| Formula | Space group | Case | Theory | Remark | Result |
|---|---|---|---|---|---|
| UFeGa5 | P4/mmm | - | optB88-vdW | - | electronic DOS in a window of about ±0.2 eV centered on the Fermi energy 1.048 states/eV per atom; largest local spin magnetic moment μ$_{spin}$ 0.001 μB |
| SbS$_2$H | No. 160 | - | EV93 | - | electronic DOS in a window of about ±0.2 eV centered on the Fermi energy 0.635 states/eV per atom; average Fermi velocity 4.155 10⁵ m/s |
| PdPt$_2$AgO$_6$ | No. 65 | +2.4% equibiaxial strain in (001) | PBEsol | - | electronic DOS in a window of about ±0.2 eV centered on the Fermi energy 0.386 states/eV per atom; strain energy per atom 13.25 meV per atom; average in-plane stress (tensile positive) 7.751 GPa |
| Ru$_2$FeAl | No. 225 | - | HISS | not the ground state | electronic DOS in a window of about ±0.2 eV centered on the Fermi energy 0.500 states/eV per atom; DOS spin polarization near E$_F$ 1.17 %; largest local spin magnetic moment μ$_{spin}$ 3.480 μB |